Task: estimate the PET-MAD-S 1.6 (machine-learned potential) result for monoclinic Mo16AgAu (C2/m).
Answer: shear modulus (Hill average) 80.85 GPa, Young's modulus (Hill average) 211.2 GPa, Poisson's ratio (Hill average) 0.306, longitudinal speed of sound in a polycrystal 5.234 km/s, transverse speed of sound in a polycrystal 2.765 km/s and elastic Debye temperature 364.8 K

Q: What does rVV10 give for C5H12Te4 (I-4)?
A: The shear modulus (Hill average) is 2.54 GPa, the Young's modulus (Hill average) is 7.14 GPa, the elastic constant C11 is 18.60 GPa, the elastic constant C12 is 13.94 GPa and the elastic constant C13 is 8.47 GPa.

Q: What does SevenNet-l3i5 (machine-learned potential) give for rhombohedral IrCu3Al3 (R3m)?
A: The shear modulus (Hill average) is 57.34 GPa, the Young's modulus (Hill average) is 152.8 GPa, the elastic constant C11 is 236.5 GPa, the elastic constant C12 is 110.4 GPa, the elastic constant C13 is 104.1 GPa and the elastic constant C33 is 252.6 GPa.

Task: estimate the EAM (force field) result for trigonal Fe3Co3Pd4 (P3m1).
Answer: shear modulus (Hill average) 51.06 GPa, Young's modulus (Hill average) 138.6 GPa, elastic constant C11 245.2 GPa, elastic constant C12 151.5 GPa, elastic constant C13 104.3 GPa and elastic constant C33 249.2 GPa

Q: What does MACE-MPA-0 (machine-learned potential) give for orthorhombic Fe5Pt4Ni (Pmmm)?
A: The shear modulus (Hill average) is 78.90 GPa, the Young's modulus (Hill average) is 208.5 GPa, the Poisson's ratio (Hill average) is 0.322, the longitudinal speed of sound in a polycrystal is 4.688 km/s, the transverse speed of sound in a polycrystal is 2.404 km/s and the elastic Debye temperature is 335.8 K.

Q: What does PET-OMat-S (machine-learned potential) give for NiTaMo4 (Cmmm)?
A: The shear modulus (Hill average) is 71.48 GPa, the Young's modulus (Hill average) is 192.8 GPa, the Poisson's ratio (Hill average) is 0.349, the longitudinal speed of sound in a polycrystal is 5.258 km/s, the transverse speed of sound in a polycrystal is 2.534 km/s and the elastic Debye temperature is 340.1 K.

Task: estimate the MACE-MPA-0 (machine-learned potential) result for rhombohedral CdTlSbS (R3m).
Answer: shear modulus (Hill average) 12.07 GPa, Young's modulus (Hill average) 32.85 GPa, elastic constant C11 57.80 GPa, elastic constant C12 32.34 GPa, elastic constant C13 27.82 GPa and elastic constant C33 62.52 GPa

Task: estimate the MACE-MPA-0 (machine-learned potential) result for Zr2NiBiP (P63/mmc).
Answer: shear modulus (Hill average) 44.10 GPa, Young's modulus (Hill average) 116.6 GPa, elastic constant C11 190.2 GPa, elastic constant C12 87.61 GPa, elastic constant C13 84.53 GPa and elastic constant C33 119.3 GPa